DFT results

formula & space group & method & result \\
\hline
CuLa$_{2}$Ca & P4mm, tetragonal & r2SCAN & Ca 3d partial density of states at the Fermi level per eV per Ca atom 0.58; La 5d partial density of states at the Fermi level per eV per La atom 1.23; La 4f partial density of states at the Fermi level per eV per La atom 0.12; Cu 3d partial density of states at the Fermi level per eV per Cu atom 0.099 \\
Mn$_{2}$EuO$_{3}$ & P$\bar{3}$m1, trigonal & r²SCAN+U & Eu 5d partial density of states at the Fermi level per eV per Eu atom 0.036; Eu 4f partial density of states at the Fermi level per eV per Eu atom 1.20; Mn 3d partial density of states at the Fermi level per eV per Mn atom 0.009; O 2p partial density of states at the Fermi level per eV per O atom 0.014 \\
AuAgMgSr & R3m, rhombohedral & r2SCAN & Sr 4d partial density of states at the Fermi level per eV per Sr atom 0.57; Ag 4d partial density of states at the Fermi level per eV per Ag atom 0.026; Au 5d partial density of states at the Fermi level per eV per Au atom 0.041 \\
PbEu2S3 & P-3m1 & r²SCAN+rVV10 & Pb 6s partial density of states at the Fermi level per eV per Pb atom 0.00; Pb 6p partial density of states at the Fermi level per eV per Pb atom 0.005; Eu 5d partial density of states at the Fermi level per eV per Eu atom 0.012; Eu 4f partial density of states at the Fermi level per eV per Eu atom 0.27; S 3p partial density of states at the Fermi level per eV per S atom 0.010 \\
IrSc$_{4}$Cl$_{4}$ & C2/c, monoclinic & r2SCAN & Sc 3d partial density of states at the Fermi level per eV per Sc atom 0.80; Ir 5d partial density of states at the Fermi level per eV per Ir atom 0.19; Cl 3p partial density of states at the Fermi level per eV per Cl atom 0.017 \\
RhFe$_{3}$Y$_{2}$ & P6$_{3}$/mmc, hexagonal & r2SCAN & Y 4d partial density of states at the Fermi level per eV per Y atom 0.45; Fe 3d partial density of states at the Fermi level per eV per Fe atom 0.62; Rh 4d partial density of states at the Fermi level per eV per Rh atom 0.26 \\
Ni$_{4}$Sc$_{3}$Si$_{4}$ & Immm, orthorhombic & r2SCAN & Sc 3d partial density of states at the Fermi level per eV per Sc atom 0.61; Ni 3d partial density of states at the Fermi level per eV per Ni atom 0.47; Si 3p partial density of states at the Fermi level per eV per Si atom 0.31 \\
Au$_{2}$AgBa$_{4}$ & Pnma, orthorhombic & r2SCAN & Ba 5d partial density of states at the Fermi level per eV per Ba atom 0.64; Ag 4d partial density of states at the Fermi level per eV per Ag atom 0.012; Au 5d partial density of states at the Fermi level per eV per Au atom 0.018 \\